## Hf4C2AsS (P-6m2), +0.5% uniaxial strain parallel to [0001]
DFT-r2SCAN results
density of electronic states g(E) within roughly 0.2 eV on either side of the Fermi level: 0.322 states/eV per atom
total energy per atom referenced to zero strain: 0.368 meV/atom
axial stress under uniaxial loading (tensile positive): 1.344 GPa

## HfRh5 (Cmmm), +1.5% biaxial strain in the (100) plane
vdW-DF-cx results
density of electronic states g(E) within roughly 0.2 eV on either side of the Fermi level: 1.161 states/eV per atom

## LaRuGeSi (P2_1/m)
DFT-r2SCAN results
density of electronic states g(E) within roughly 0.2 eV on either side of the Fermi level: 0.374 states/eV per atom
Hill shear modulus: 59.95 GPa
Hill-averaged Young's modulus: 154.0 GPa
VRH Poisson's ratio: 0.284
polycrystalline longitudinal sound velocity: 5.265 km/s
S-wave velocity of the polycrystalline material: 2.890 km/s

## Hf2Ti2C3 (C2/m)
WC results
density of electronic states g(E) within roughly 0.2 eV on either side of the Fermi level: 0.384 states/eV per atom

## Mn6ZnSn (Pm), at 8 GPa
DFT-HSE06 results
remark: doubtful: the cells may be in different spin or electronic states, so their differences needn't come from the stated change
density of electronic states g(E) within roughly 0.2 eV on either side of the Fermi level: 0.330 states/eV per atom
max. atomic spin moment ms: 3.715 μ_B

## K2IrBr6 (Fm-3m)
TPSS results
density of electronic states g(E) within roughly 0.2 eV on either side of the Fermi level: 0.889 states/eV per atom

## Ti (R-3m)
vdW-DF-C09 results
density of electronic states g(E) within roughly 0.2 eV on either side of the Fermi level: 1.251 states/eV per atom
mean Fermi speed: 2.702 10⁵ m/s

## Ti3Co2PtSi3 (Cm), +3% uniaxial strain parallel to [001]
EV93 results
density of electronic states g(E) within roughly 0.2 eV on either side of the Fermi level: 0.709 states/eV per atom

## MgNi4Zn3 (P4/mmm), on the lattice of MgPd4Zn3
DFT-HSE06 results
density of electronic states g(E) within roughly 0.2 eV on either side of the Fermi level: 0.239 states/eV per atom
Hill shear modulus: 38.34 GPa
Hill-averaged Young's modulus: 92.27 GPa
elastic stiffness constant C11: 99.00 GPa
elastic stiffness constant C12: 20.15 GPa
elastic stiffness constant C13: 36.93 GPa

## Ti2Ru4Ni2B (I4/mmm)
DFT-PBEsol results
density of electronic states g(E) within roughly 0.2 eV on either side of the Fermi level: 0.552 states/eV per atom
Hill shear modulus: 117.4 GPa
Hill-averaged Young's modulus: 305.5 GPa
elastic stiffness constant C11: 423.8 GPa
elastic stiffness constant C12: 157.5 GPa
elastic stiffness constant C13: 202.9 GPa

## ordered Zr0.8Ti0.2N (R-3m)
WC results
density of electronic states g(E) within roughly 0.2 eV on either side of the Fermi level: 0.366 states/eV per atom

## SrRhO3 (Imma)
BLYP results
density of electronic states g(E) within roughly 0.2 eV on either side of the Fermi level: 0.663 states/eV per atom
spin polarisation near the Fermi level: -47.57 %
max. atomic spin moment ms: 0.538 μ_B